Compound	Case	Functional	Remark	Gain in potential energy (at 12.4 fs) [eV]	Gain in potential energy (at 14.3 fs) [eV]	Gain in potential energy (at 16.7 fs) [eV]	Gain in potential energy (at 20.1 fs) [eV]	Gain in potential energy (at 26.5 fs) [eV]	Gain in potential energy (at 33.4 fs) [eV]
Cl-terminated Si(100)-(2×1) (one Cl per dimer atom)	one impact of a neutral 5 eV H atom, incident along the normal, on a line that passes 1.91 Å from Si 1.2 Å below the top and 0.14 Å from Si 2.5 Å below the top, slab at 0 K, depths below the host's highest atom, negative above it	r2SCAN molecular dynamics	one trajectory, not a mean	-0.42	-0.22	4.77	-0.49	0.29	0.79